Computed values

rev-vdW-DF2 gives Si3H8* dissociation to SiH3SiH2SiH2* + H* on the Ru/Si termination of CsCl-type RuSi(110), Cl-precovered at 7.2 nm⁻² (surface cell area 0.97 nm²) (remark: the barrier may be too high, as the path starts above the reactants' lowest state; the saddle has no imaginary mode on a rigid slab; the surface itself rearranges; the layer rearranges into a higher form than its reference, and a lower one may exist; the saddle is mainly another motion than the bond's breaking) a Si-H bond length in the transition state (breaking bond) of 2.87 Å, a Q_ads^TS (Bader, net) of 0.53 e and a ΔZPE‡ (forward) of -0.01 eV.
rev-vdW-DF2 predicts that surface decomposition of Si3H8* to SiH3SiHSiH3* + H* on the Si termination of Mo5Si3(110) (remark: it probably has a faster way to split; a reactant or product has no intact minimum) has a Si-H bond length in the transition state (breaking bond) of 2.96 Å, an absolute value of the transition-state imaginary frequency, frozen slab of 566 cm⁻¹ and a Q_ads^TS (Bader, net) of -1.09 e.
rev-vdW-DF2 gives the loss of one H atom from adsorbed Si2H6 to the Ru(0001) surface, leaving SiH3SiH2* and H*, at a fluorine precoverage of 11.8 atoms per nm² (surface cell area 1.02 nm²) (remark: the barrier may be too high, as the path starts above the reactants' lowest state; an earlier saddle may be higher) a Si-H bond length in the transition state (breaking bond) of 2.36 Å, an absolute value of the transition-state imaginary frequency, frozen slab of 164 cm⁻¹, a Q_ads^TS (Bader, net) of 0.69 e and a ΔZPE‡ (forward) of -0.04 eV.
rev-vdW-DF2 gives SiH3CH3* → SiH2CH3* + H* over Si-terminated tetragonal MoSi2(112) in the presence of 2.4 (CH3)3CN per nm² (surface cell area 1.65 nm²) a Si-H bond length in the transition state (breaking bond) of 1.73 Å, an absolute value of the transition-state imaginary frequency, frozen slab of 566 cm⁻¹, a Q_ads^TS (Bader, net) of -0.27 e and a ΔZPE‡ (forward) of -0.09 eV.
rev-vdW-DF2 predicts that the transfer of one hydrogen atom from SiHCl3* to the surface, leaving SiCl3*, on CoSi(100) (Co/Si-terminated, 3.4 preadsorbed CH2CHCH2/nm²) (surface cell area 1.17 nm²) (remark: the layer rearranges into a higher form than its reference, and a lower one may exist) has a Si-H bond length in the transition state (breaking bond) of 2.57 Å, an absolute value of the transition-state imaginary frequency, frozen slab of 348 cm⁻¹, a Q_ads^TS (Bader, net) of -0.53 e and a ΔZPE‡ (forward) of -0.05 eV.